DFT results

silicon (Si), F–Au defect pair (F_i–Au_Si), charge 0, spin 1, about Cs symmetry, nucleus: Si with 4 Si at 2.34 to 2.36 Å, 3.74 Å from the atom with the most spin | PBEsol on HSE06 geometries (remark: the ground state is unsure; the isotropic part lacks core polarization) | ²⁹Si Fermi contact term -14.4 MHz | A_dip(²⁹Si) (A∥ = A_iso + 2A_dip) -2.46 MHz
gas-phase dipolar dissociation e⁻ + MnH(CO)3 → MnH(CO)2⁻ + CO⁺ + e⁻ | r²SCAN-D4//ωB97X-D3(BJ) (remark: not checked against measurements; a ground state's spin is unsure) | thermochemical threshold at 0 K 13.71 eV